Simulation summary

Task: estimate the DFT-LDA result for AlW<sub>6</sub>Nb (No. 123) (biaxially strained by +2.4% in the (001) plane).
Answer: average DOS within approximately ±0.2 eV of the Fermi level 0.824 states/eV per atom

Q: What does DFT (PBEsol) give for PbLi<sub>4</sub>P<sub>2</sub> (No. 166)?
A: The ΔH<sub>f</sub> is -0.37 eV atom⁻¹.

Task: estimate the DFT (PBEsol) result for Al<sub>7</sub>N<sub>2</sub>P<sub>2</sub>Sb<sub>3</sub> (No. 160).
Answer: V/N 20.6 Å3/atom

Task: estimate the DFT (PBEsol) result for Ga<sub>5</sub>CoHf (No. 123).
Answer: average DOS within approximately ±0.2 eV of the Fermi level 0.356 states/eV per atom